Y2Ir5P2 [P4/mmm]; r2SCAN; N(EF) including spin-orbit coupling 0.31 per eV per atom; atomization energy per atom with SOC 6.15 eV per atom
Ti8AlBi2 [C2/m]; r2SCAN; N(EF) including spin-orbit coupling 0.52 per eV per atom
Ta2CrFe [Cmcm]; r2SCAN; N(EF) including spin-orbit coupling 0.86 per eV per atom; atomization energy per atom with SOC 5.70 eV per atom
HfTa3C2 [P-3m1]; r2SCAN; N(EF) including spin-orbit coupling 0.38 per eV per atom; atomization energy per atom with SOC 8.00 eV per atom
Hf3IrC [Cmcm]; r2SCAN; N(EF) including spin-orbit coupling 0.71 per eV per atom; atomization energy per atom with SOC 7.32 eV per atom
Na2AgNpSe4 [P2/m]; r2SCAN; N(EF) including spin-orbit coupling 0.35 per eV per atom
IrZn4 [I4/m]; r2SCAN; N(EF) including spin-orbit coupling 0.31 per eV per atom; atomization energy per atom with SOC 2.66 eV per atom
Ag2CuSb [P4/mmm]; r2SCAN; N(EF) including spin-orbit coupling 0.27 per eV per atom
Sc3IrB7 [Cmcm]; r2SCAN; N(EF) including spin-orbit coupling 0.22 per eV per atom; atomization energy per atom with SOC 6.42 eV per atom
Ba9Pb3N2 [P-3m1]; r2SCAN; N(EF) including spin-orbit coupling 0.27 per eV per atom
HfPd9Te2 [P4/mmm]; r2SCAN; N(EF) including spin-orbit coupling 0.59 per eV per atom
CeIrGeH [P-6m2]; r2SCAN; N(EF) including spin-orbit coupling 0.75 per eV per atom
SrIn6Sn5 [Immm]; r2SCAN; N(EF) including spin-orbit coupling 0.50 per eV per atom
Ba3Au2Al4 [C2/m]; r2SCAN; N(EF) including spin-orbit coupling 0.62 per eV per atom
La2CoIr3P4 [P-4m2]; r2SCAN; N(EF) including spin-orbit coupling 0.44 per eV per atom; atomization energy per atom with SOC 5.59 eV per atom
Ba5In2Sn5 [C2/m]; r2SCAN; N(EF) including spin-orbit coupling 0.19 per eV per atom
Ca2PbOsO6 [R3]; r2SCAN; N(EF) including spin-orbit coupling 0.34 per eV per atom
Ti6GaSn2 [P-62m]; r2SCAN; N(EF) including spin-orbit coupling 0.70 per eV per atom
La2Pt3AgSn4 [P-4m2]; r2SCAN; N(EF) including spin-orbit coupling 0.42 per eV per atom
LaRhAuAl2 [P4/nmm]; r2SCAN; N(EF) including spin-orbit coupling 0.49 per eV per atom
LaPt7Sb2P2 [I4/mmm]; r2SCAN; N(EF) including spin-orbit coupling 0.36 per eV per atom
La3Co7Pt2 [R-3m]; r2SCAN; N(EF) including spin-orbit coupling 0.35 per eV per atom; atomization energy per atom with SOC 4.68 eV per atom
Pd2AgSn2 [P-3m1]; r2SCAN; N(EF) including spin-orbit coupling 0.29 per eV per atom
CaYIr2Al [Imm2]; r2SCAN; N(EF) including spin-orbit coupling 0.49 per eV per atom; atomization energy per atom with SOC 5.33 eV per atom
ZrTa14Nb [Cmmm]; r2SCAN; N(EF) including spin-orbit coupling 1.38 per eV per atom; atomization energy per atom with SOC 7.28 eV per atom
W7Mo5 [C2/m]; r2SCAN; N(EF) including spin-orbit coupling 0.40 per eV per atom
La2PtGe2 [C2/m]; r2SCAN; N(EF) including spin-orbit coupling 0.37 per eV per atom
HfTe [I41md]; r2SCAN; N(EF) including spin-orbit coupling 0.06 per eV per atom
TaCoRuPt [Pmmm]; r2SCAN; N(EF) including spin-orbit coupling 0.46 per eV per atom; atomization energy per atom with SOC 6.29 eV per atom
Nb6W5Mn [Immm]; r2SCAN; N(EF) including spin-orbit coupling 0.58 per eV per atom; atomization energy per atom with SOC 6.60 eV per atom
Pd3SbAs [C2/m]; r2SCAN; N(EF) including spin-orbit coupling 0.33 per eV per atom
Tl2MgUTe4 [P2/m]; r2SCAN+rVV10; N(EF) including spin-orbit coupling 0.30 per eV per atom